At the harmonic transition-state theory on optB88-vdW//rev-vdW-DF2 level, the reaction RhCp(CO)2* → Rh(cyclo[CCHCHCHCH])(CO)2* + H* on Rh(111) precovered with 5.7 CO per nm² (simulation cell of 1.57 nm² in the surface plane) (remark: the same calculation in rev-vdW-DF2 missed its lab check on clean surfaces' barriers; a ligand is bound by another atom than usual; an adsorbate's ring lies on the surface, and has nearly left its metal; the barrier may be too high, as the path starts above the reactants' lowest state) shows a common logarithm of the rate constant of the back reaction in s⁻¹ per site, at 300 °C and unit coverages of 2.2.

At the rev-vdW-DF2 level, SiH3 adsorbed on the Si-terminated (110) face of Mo3Si after preadsorption of 3.7 N(CH3)2 species per nm² (simulation cell of 1.35 nm² in the surface plane) (remark: the layer rearranges into a higher form than its reference, and a lower one may exist; the search may have missed a lower arrangement of the layer) shows a net atoms-in-molecules (AIM) charge of the adsorbate of -0.31 e, a ΔWF on adsorption of 0.16 eV and a highest unscaled harmonic adsorbate frequency ω_max of 2005 cm⁻¹.

At the RPBE//rev-vdW-DF2 level, TiBr4(g) + 2 SiHCl3(g) + 4 H2(g) → TiSi2(s) + 4 HBr(g) + 6 HCl(g) (remark: this method missed its lab check, putting depositions too far uphill) shows a reaction energy without zero-point or thermal corrections of 7.47 eV, a Gibbs reaction energy at 200 °C, all gases at 1 bar each of 5.39 eV, a Gibbs reaction energy at 300 °C, all gases at 1 bar each of 4.97 eV and a Gibbs reaction energy at 400 °C, all gases at 1 bar each of 4.56 eV.

According to r2SCAN on r2SCAN+rVV10 geometries, an N atom (in C7H14HfN3; bonded to 2 C and Hf; accepting an H bond from O) of the adsorbed product of the step O-Hf(C5H5)(NMe2)2* + N2H4 → O-Hf(C5H5)(NMe2)(NHNH2)* + HNMe2 (earlier: HfCp(NMe2)3 binds at O-H and loses NMe2 as HNMe2) on α-cristobalite SiO2 (101) with silanol number αOH = 4.9 nm⁻² (single silanols) (surface coverage 0.61 nm⁻²) (remark: the product may have lower forms) has a ground-state Bader charge of N of -1.29 e, a Bader atomic charge q(N) in the core-hole final state, hole charge counted of -1.21 e and a screening electrons gained by the adsorbate with the core hole (Bader count, which overstates charge transfer) of 0.13.

At the PBE0-D3(BJ) on r2SCAN+rVV10 geometries level, the reaction Zn-O + HF → Zn-F + H-O of one molecule with one Zn-O bond in amorphous ZnSnO3 network (average of 3 typical bonds) (remark: the same calculation in r2SCAN+rVV10 missed its lab check on reaction energies; a learned potential made the glass; the search is unsure in glasses with a metal; many such bonds gave no path; at some sites the attacked bond doesn't fully break; at some sites it includes a lasting rearrangement of the glass) shows a ΔEr with respect to the isolated gas molecule and the empty glass host (exothermic if < 0) of 0.03 eV.

At the hybrid DFT (HSE06) level, In on Si's site next to Te on Si's site in diamond cubic Si in Fd-3m (net spin 0 μB at charge +1 and 1 μB at charge 0) (remark: depends on the cell's size; from an extrapolated curve; such barriers missed their lab check, and real ones can be far lower) shows an electron capture barrier Eb (classical, CCD, initial charge state q = +1) of 0.03 eV.

At the DFT (r2SCAN) level, an O atom (bonded to 1 In, 2 Ga and 1 Zn; 3.30 Å from the defect) at an O vacancy with one H 3.7 Å away (charge +1; as H on metal; the missing O was bonded to 3 In and 2 Zn; the metals nearest to the vacant site are Zn at 2.2 Å, In at 2.2 Å, In at 2.3 Å, In at 2.5 Å and Zn at 2.5 Å) in amorphous In-Ga-Zn-O (In:Ga:Zn = 2:1:3) (remark: such values missed their lab check; a learned potential made the glass; the sign means little, as η is near 1) shows a C_Q (e²qQ/h) of ¹⁷O of 3.28 MHz and an EFG asymmetry parameter η of 0.92.

At the CCSD(T) with measured sublimation enthalpies and rev-vdW-DF2's formation energy of the solid level, the reaction 5 MoCl5(g) + 3 SiCl4(g) + 37/2 H2(g) → Mo5Si3(s) + 37 HCl(g) shows an enthalpy change of the reaction at 298 K of 0.46 eV.